Simulation summary

When BaLaB<sub>12</sub> in P4/mmm, no. 123 is calculated with DFT (r2SCAN), the ε<sub>2</sub> at 0.5 eV excluding the intraband (Drude) term is 14, the ε<sub>2</sub> at 0.75 eV excluding the intraband (Drude) term is 4.4, the ε<sub>2</sub> at 1 eV excluding the intraband (Drude) term is 1.3, the ε<sub>2</sub> at 1.25 eV excluding the intraband (Drude) term is 0.55, the ε<sub>2</sub> at 1.5 eV excluding the intraband (Drude) term is 0.32 and the ε<sub>2</sub> at 2 eV excluding the intraband (Drude) term is 0.71.

When YScSe<sub>2</sub> in R3m, no. 160 is calculated with DFT (r2SCAN), the ε<sub>2</sub> at 3 eV excluding the intraband (Drude) term is 2.5 and the ε<sub>2</sub> at 5 eV excluding the intraband (Drude) term is 7.2.